crystal, case, theory, remark, log10 of the rate constant (s⁻¹) for reaction from the adsorbed state at 300 °C, log10 of the rate constant (s⁻¹) for reaction from the adsorbed state at 400 °C
"hydroxylated α-cristobalite SiO2(101) (single silanols, 4.9 OH/nm²)", "reaction O-AlMe2* + H2O2 → O-AlMe(OMe)* + H2O (oxidant's insertion; following O-H* + AlMe3 → O-AlMe2* + CH4; the grafted Al is bonded to one O and one OH of the surface), 1.63 nm² supercell", transition-state theory on HSE06-D3(BJ)//r²SCAN+rVV10, not checked against measurements; a lower path may exist, 5.7, 7.0